Calculated properties

The (110) face of GaNiV (space group I4mm) (t_film = 11.3 Å) was studied in LDA (remark: doubtful: it includes the strain energy of another functional's geometry), where its surface energy per unit area equals 2.3 J/m^2.
Within MS-B86bl, the (010) surface of Au3In2Sn (space group P21/m) (3.8 Å film) is found to have a work function of 4.1 eV.
The neutral beryllium self-interstitial in Cu₂BeI₄ (space group I4̄2m) (35 atoms/cell) was studied in HSE06, where its computed width of the largest electronic gap close to E_F equals 3.204 eV and its computed electronic gap between occupied and empty levels equals 3.204 eV.
Within mTASK, Th3P4 (space group I-43d) is found to have a computed width of the largest electronic gap close to E_F of 0.839 eV and a computed electronic gap between occupied and empty levels of 0.839 eV. When it is measured, the band gap is 0.43 eV (Th3P4 type).
Al₃CrMg₂S₈ (space group R3̄m) was studied in HSE06, where its computed width of the largest electronic gap close to E_F equals 2.603 eV, its computed electronic gap between occupied and empty levels equals 2.603 eV and its maximum local spin moment equals 3.030 Bohr magnetons.
The (11-20) surface of HfAuAl (space group P-6m2) (6.6 Å film) was studied in MS1, where its work function equals 4.4 eV.
Within HSE06, normal spinel magnesium orthostannate (space group Fd3̄m) is found to have an E_f of -2.4 eV/atom.
Within PET-MAD-S 1.6 (machine-learned potential), Zn₄ScLa₃ (space group P4/mmm) is found to have an elastic constant C44 of 23.72 GPa, a ν (Hill average) of 0.344, a longitudinal wave speed c_L in a polycrystal of 3.408 km s⁻¹, a transverse acoustic velocity v_T in polycrystalline form of 1.661 km s⁻¹ and a Debye temperature from elastic wave velocities of 192.5 K.
Within HISS, the neutral carbon interstitial in InCu₆Ag (space group P6̄m2) (24 atoms/cell) is found to have a DOS within ~0.4 eV of E_F of 0.194 states/eV per atom.
Within r2SCAN, the (101̄0) face of Sc₂SbSe (space group R3̄m) (t_film = 10.2 Å) is found to have a DOS within ~0.2 eV of E_F of 0.602 states/eV per atom.
1T-TaS2 (space group P-3m1) was studied in SCAN+rVV10, where its DOS within ~0.4 eV of E_F equals 0.447 states/eV per atom.
Within HSE06, the neutral nitrogen interstitial in W₅Ta₃ (space group Im3̄m) (W-rich case, periodic cell with 32 atoms) (remark: doubtful: it includes the strain energy of another functional's geometry) is found to have a formation energy of -0.8 eV.
SnTiZrPb₃O₉ (space group Cm) was studied in r2SCAN, where its average bond length from Ti to its 5 closest atoms equals 1.945 Å and its average bond length from Zr to its 5 closest atoms equals 2.064 Å.
Within r2SCAN, manganese(II) tungstate (space group Cmcm) (remark: not the ground state) is found to have a maximum local spin moment of 4.322 Bohr magnetons. Experimentally, MnWO4 (P2/c) has an ordered moment of 4.42 μB (for Mn).
Within TASK, a (001) film of BaMgS2 (about 9 Å thick (on the ordered crystal's own axes)) is found to have an electron affinity χ of 0.9 eV.
Within rVV10, a bromine substitutional on tellurium (next to 3 In) in GaIn₃TeSe₃ (space group Cm) (substituted fraction x = 1/6) is found to have a substitution energy E_sub of -0.3 eV.
Within PBEsol+D3(BJ), NaBeP (space group P4/nmm) (remark: without LO-TO splitting) is found to have a highest-frequency Γ mode without LO–TO splitting of 612 cm-1.
Within r²SCAN+D3(BJ), a neutral Pt vacancy (site 3 of 4) in Pt4S4Se3Te (space group Pm) (24-atom cell) is found to have a DOS within ~0.4 eV of E_F of 0.211 states/eV per atom.
A niobium substitutional on tantalum (site 1 of 2) in WTa₂TiN₄ (space group P3m1) (substituted fraction x = 1/8) was studied in r2SCAN, where its lattice constant a equals 2.903 Å, its c-axis length equals 11.36 Å, its mean distance between the dopant and its 6 nearest neighbours equals 2.226 Å and its relative change in volume per atom equals 0.046 %.
Within HSE06, a (010)-oriented film of manganese tetraboride (thickness ≈ 11 Å) (remark: doubtful) is found to have a DOS within ~0.2 eV of E_F of 0.103 states/eV per atom.
Within PBEsol, NiTi₃ (space group Imm2) is found to have a DOS within ~0.4 eV of E_F of 1.183 states/eV per atom.
rubidium tetrabromoaurate (space group P2₁/c) was studied in sX-LDA, where its computed energy gap equals 2.0 eV.
Within HSE06, a thallium substitutional on indium (site 2 of 3) in AlGaIn₂Sb₄ (space group P4̄m2) (substituted fraction x = 1/8) is found to have a substitution energy E_sub of 0.7 eV.
S substituting for N in TaN (space group I41md) (1 in 18) was studied in PBEsol, where its computed width of the largest electronic gap close to E_F equals 0.338 eV and its computed electronic gap between occupied and empty levels equals 0.000 eV. Experimentally, undoped TaN (ε, hexagonal B35) has a band gap of 0 eV (a metal, no gap).
Ge substituting for Te in BeTe (space group F-43m) (1 in 27) was studied in r2SCAN (remark: doubtful), where its substitution energy E_sub equals 3.5 eV.
A (010)-oriented film of Zr₂O (~8 Å thick, outermost Zr replaced by Hf) was studied in PBEsol, where its work function equals 4.0 eV.
Within r²SCAN+rVV10+SOC, a neutral gallium-on-lanthanum antisite in Ga₂Sc₂La (space group I4/mmm) (vs. pure elements, 25 atoms/cell) (remark: doubtful: it includes the strain energy of another functional's geometry) is found to have a formation energy of 3.6 eV.
Within MACE-MPA-0 (machine-learned potential), Nd2Al2SiGe3 (space group P3m1) is found to have an E_f of -0.5 eV/atom.
The (110) face of SnPb₄SeTe₄ (space group I4mm) (t_film = 12.7 Å) was studied in HISS, where its electron affinity χ equals 3.4 eV.
An oxygen substitutional on nitrogen (site 3 of 4) in Zr₂Hf₅C₃N₄ (space group Cm) (substituted fraction x = 1/12) was studied in PBEsol, where its DOS within ~0.4 eV of E_F equals 0.245 states/eV per atom.
The (010) face of HgAg₂GeSSe₃ (space group Cm) (t_film = 16.6 Å) was studied in HSE06, where its average nearest-neighbor distance equals 2.405 Å, its film thickness (nucleus to nucleus) equals 16.61 Å and its minimum nearest-neighbour distance equals 2.238 Å.
AuTi₄C₂Sb (space group P6̄m2) was studied in PBEsol, where its lowest zone-centre optic mode frequency (negative when imaginary) equals 62.43 cm-1.